Computed values

1. clean copper (111) surface, inhibitor layer of 1,2,4-triazole (bound by triazole → C2H2N3* + ½ H2), grafting density 0.7 molecules/nm², 1.48 nm² simulation cell: r²SCAN+rVV10 mean N–Cu bond distance between adsorbate and surface 1.95 Å, mean fragment charge (Bader) for the largest adsorbed piece of a molecule -0.57 e, change in the surface-normal dipole moment per cell compared with the uninhibited surface, positive if its positive end is on the vacuum side -0.11 e Å